Computed values

1. InCdBaH [P4/nmm]: rev-vdW-DF2 magnetic moment per atom 0.0 μB per atom
2. NbSr2SbO6 [R3]: r2SCAN magnetic moment per atom 0.0 μB per atom
3. KNa4Cl5 [C2/m]: r²SCAN+rVV10 magnetic moment per atom 0.0 μB per atom
4. Au2BaP4 [Fddd]: r²SCAN+rVV10 magnetic moment per atom 0.0 μB per atom
5. CuBO2 delafossite: HSE06 magnetic moment per atom 0.0 μB per atom
6. Bi2Pd [Fm-3m]: r²SCAN+rVV10 magnetic moment per atom 0.0 μB per atom
7. AlIrSr2 [R3m]: r2SCAN magnetic moment per atom 0.0 μB per atom
8. potassium auride [Cmcm]: r²SCAN+rVV10 magnetic moment per atom 0.0 μB per atom
9. Os2ScSi2 [I4/mmm]: r2SCAN magnetic moment per atom 0.0 μB per atom
10. tantalum dioxide bromide [Cmcm]: r²SCAN+rVV10 magnetic moment per atom 0.0 μB per atom
11. AsTeI [P3m1]: r²SCAN+rVV10 magnetic moment per atom 0.0 μB per atom
12. Ga2RaO4 [I-4]: r2SCAN magnetic moment per atom 0.0 μB per atom
13. Al4Na3KSi4O16 [I-4]: r2SCAN magnetic moment per atom 0.0 μB per atom
14. TlSe-type KInS2 [I4/mcm]: r²SCAN+rVV10 magnetic moment per atom 0.0 μB per atom
15. RuLu3H8 [Pm-3m]: PBE magnetic moment per atom 0.0 μB per atom
16. Ti4Mg3C3O4 [R-3m]: PBEsol magnetic moment per atom 0.0 μB per atom
17. Y3Ge5 [Fdd2]: r2SCAN magnetic moment per atom 0.0 μB per atom
18. Tl2Cu2ThTe4 [C2/m]: r²SCAN+rVV10 magnetic moment per atom 0.0 μB per atom
19. BaTaNbO6 [P-3]: PBEsol magnetic moment per atom 0.0 μB per atom
20. NaLi(N3)2 [C2/m]: r²SCAN+rVV10 magnetic moment per atom 0.0 μB per atom
21. WNbInO6 [Imma]: r2SCAN magnetic moment per atom 0.0 μB per atom
22. ThZn2BaO5 [P4/mmm]: r2SCAN magnetic moment per atom 0.0 μB per atom
23. LiAsP2O7 [P-1]: r2SCAN magnetic moment per atom 0.0 μB per atom
24. MoTlLiO4 [R3]: r2SCAN magnetic moment per atom 0.0 μB per atom